Simulation summary

Q: What does r2SCAN on r2SCAN+rVV10 geometries give for reacted SiH3(OH) (split into H3OSi (on Cu) and H (on Cu)) on clean Cu(111) (at a coverage of 1.14/nm²) (remark: other products may be lower)?
A: The work function after adsorption is 5.05 eV.